Computed values

amorphous SiO2 surface with an OH density of 4.1 nm⁻², reaction O-[C5H13O2Si]* + MoF6 → O-MoF5* + [C5H13O2Si]F at a full inhibitor layer of trimethoxy(propyl)silane (bound by Si(nPr)(OMe)3 + H* → SiC5H13O2* + CH4O; 2.8 per nm²), less one molecule per cell,, surface cell area 1.45 nm² by rev-vdW-DF2//r2SCAN+rVV10 (remark: not checked against measurements; one patch of a glass that a learned potential made; the separated products may be too high; the slab has a lower form) → E(separated products) − E(separated reactants) 0.04 eV